W12TaMo [P-1] | DFT (r2SCAN) | average distance between Ta and its 8 nearest neighbours 2.765 Å